Computed values

crystal & symmetry & case & method & remark & result \\
\hline
Ag$_2$Au$_5$ & C2/c & - & PET-MAD-S 1.6 (machine-learned potential) & - & Voigt–Reuss–Hill shear modulus 26.39 GPa; modulus of elasticity (Hill average) 73.42 GPa; polycrystalline Poisson's ratio ν (Hill average) 0.391; longitudinal wave speed c$_L$ in a polycrystal 3.032 km/s; shear sound speed (polycrystalline) 1.283 km/s; Debye temperature from elastic constants 165.5 K \\
nickel chloride & P6$_3$mc & two-dimensional crystal, 2-layer & TASK & doubtful & CBM effective mass 1.64 mₑ \\
B2 CoGa & Pm-3m & As incorporated on the Ga sublattice (AsGa), 1 of 16 replaced & r²SCAN & doubtful: the reference from which the result counts may be unsound & ΔE$_{sub}$ 0.35 eV \\
Ir$_7$La$_3$Rh$_2$ & C2/m & Pd incorporated on the Rh sublattice (PdRh), 1 of 6 replaced & r²SCAN & - & lattice parameter a 9.285 Å; lattice constant b 5.360 Å; cell length c 9.398 Å; average distance from the dopant site to its 6 nearest neighbors 2.686 Å; volume change per atom 0.115 % \\
MoSn$_2$ & I4/mcm & neutral H at an interstitial site (H$_{\mathrm{i}}$), 24-atom host supercell & PBEsol+DMFT & - & largest long-lived d-shell local moment in the paramagnetic state 0.119 μB; largest instantaneous d-shell magnetic moment 1.735 μB \\
IrPd$_2$Zn$_5$ & I4/mmm & - & r²SCAN+D3(BJ) & - & mean atomic volume 13.6 Å^3/atom \\
Mn$_2$S$_6$Sn & C2/m & two-dimensional crystal, 1L & HSE & - & computed band gap E$_g$ 1.12 eV \\
Rb$_4$SSe$_4$Te & Cm & - & r²SCAN & - & shear sound speed (polycrystalline) 1.477 km/s; Debye temperature from elastic constants 149.4 K \\
Ca$_{12}$O$_4$Si$_3$Sn & Im-3m & - & PBE0 & - & strong-absorption onset (α = 10 μm⁻¹) 1.203 eV; reflectance R at λ = 589 nm 31.53 %; 589 nm refractive index 3.149; extinction coefficient at 589 nm 1.088; 193 nm refractive index 1.292; extinction coefficient at 193 nm 1.875 \\
IrTi$_4$Zr & C2/m & Ag incorporated on the Ti sublattice (AgTi) (13-fold site), 1 of 24 replaced & BEEF-vdW & doubtful: it includes the strain energy of another functional's geometry & ΔE$_{sub}$ 0.68 eV \\
Ga$_3$PtSr(100) surface & Cmcm & 6.3-Å-thick slab & rev-vdW-DF2 & - & work function 4.16 eV \\
MoTa$_5$(110) surface & P4/mmm & 4.6-Å-thick slab & r²SCAN & - & DOS near E$_F$ (about ±0.2 eV) 1.327 states/eV per atom \\
BrCl$_2$IMn$_2$ & Cm & neutral interstitial Mn (Mn$_{\mathrm{i}}$), 24-atom host supercell & rVV10 & doubtful: the moment doesn't fit the electron count, so bands are partly filled on this k-mesh & net spin magnetisation per cell 4.334 μB; maximum spin magnetic moment on a single atom 4.345 μB \\
W2Se3Te & - & S substituting for Se (site 1 of 3) in a sheet, 16.7% S & GGA-PBEsol & doubtful & work function 5.09 eV \\
AuPdPtZn & I4/mmm & - & vdW-DF2 & doubtful: it includes the strain energy of another functional's geometry & formation energy referenced to the P4/mmm phases of Pd$_2$AuZn and Pt$_2$AuZn -6.299 meV per atom \\
FeGe$_2$Hf$_6$ & P31m & - & HSE & - & DOS near E$_F$ (about ±0.4 eV) 0.750 states/eV per atom \\
FeIY & C2/m & - & rev-vdW-DF2 & - & magnetization M 0.34 μB/atom \\
AuBaMg$_2$Zn(100) surface & I4mm & 4.5-Å-thick slab & HSE & - & computed band gap E$_g$ 0.00 eV \\
AgGe$_2$Hf(101) surface & P4/nmm & 10.7-Å-thick slab & r²SCAN+rVV10 & - & surface energy σ 1.76 J/m2 \\
WC-type niobium nitride & - & Sn incorporated on the Nb sublattice (SnNb), 1 of 18 replaced & HSE & - & ΔE$_{sub}$ 5.84 eV \\
AlCa$_4$Ga$_2$(10-11) surface & R-3m & 4.4-Å-thick slab & v2-sregTM & - & DOS near E$_F$ (about ±0.2 eV) 1.081 states/eV per atom \\
Al$_2$Ga$_2$PSb$_3$(010) surface & Cm & 6.3-Å-thick slab & HSE & - & computed band gap E$_g$ 0.59 eV \\
Al$_2$AsIn$_2$Sb$_3$(11-20) surface & P3m1 & 11.0-Å-thick slab & r²SCAN & - & average nearest-neighbor distance 2.623 Å; film thickness measured between the outermost atomic centers 9.747 Å; minimum interatomic distance 2.394 Å \\
Ni$_3$Rh$_2$ & - & slab cut parallel to the (001) plane, slab thickness ca. 13 Å, Miller indices {110} in the underlying cubic lattice, Co substitution at the outermost Ni positions & GGA-PBEsol & - & average nearest-neighbor distance 2.477 Å; distance between the outermost atomic planes 11.34 Å; nearest-neighbor distance between a substituted site and the rest of the film 2.435 Å \\
AuC$_2$SiV$_4$(11-20) surface & P-6m2 & 4.4-Å-thick slab & GGA-PBEsol & - & DOS near E$_F$ (about ±0.2 eV) 0.658 states/eV per atom \\
Al$_2$C$_2$CrTa$_3$ & P3m1 & neutral Cr-on-Al antisite (CrAl) (12-fold site), 32-atom host supercell & HSE & - & DOS near E$_F$ (about ±0.4 eV) 0.247 states/eV per atom; degree of spin polarisation around E$_F$ 3.80 %; net spin magnetisation per cell 12.38 μB; maximum spin magnetic moment on a single atom 3.705 μB \\
AlAuCa(10-10) surface & P-62m & 18.5-Å-thick slab & r²SCAN & - & average nearest-neighbor distance 2.803 Å; film thickness measured between the outermost atomic centers 17.59 Å; minimum interatomic distance 2.686 Å \\
Ir$_2$V & I4$_1$/amd & - & GGA-PBEsol & - & magnetization M 0.04 μB/atom \\
Ir$_5$V$_4$W(110) surface & P4/mmm & 5.8-Å-thick slab & HSE & - & DOS near E$_F$ (about ±0.2 eV) 0.802 states/eV per atom \\
HfRuNiSi2 & I-4m2 & (100) surface, 3.8 Å film & GGA-PBEsol & - & DOS near E$_F$ (about ±0.2 eV) 0.434 states/eV per atom \\
Al$_2$CoTa(110) surface & P4/mmm & 6.0-Å-thick slab & GGA-PBEsol & - & magnetization M 0.15 μB/atom \\
S$_4$SnTi & P-3m1 & neutral Ti-on-Sn antisite (TiSn), vs. pure elements, 36 atoms/cell & rVV10 & - & formation energy E$_f$ -2.42 eV \\